According to DFT (r2SCAN), W2Ta2Ge3Si5 in Pm, No. 6 (uniaxial [001] strain of +2.4%) has a lattice constant a of 4.645 Å, a lattice constant b of 4.633 Å, a lattice constant c of 8.253 Å, a density of 10.17 g/cm³, a mean distance to the nearest neighbour of 2.664 Å and a shortest distance from Ge to its first shell of neighbours of 2.672 Å.